DFT results

DFT-PBEsol gives rock-salt indium phosphide an elastic-constant Debye temperature T_D of 318.4 K. Experiment gives InP (zincblende, F-43m) a Debye temperature of 424 K (200 K, calorimetric).